First-principles data

Ti3MoCo4 (space group R-3m); r²SCAN; net moment 0.70 μB per atom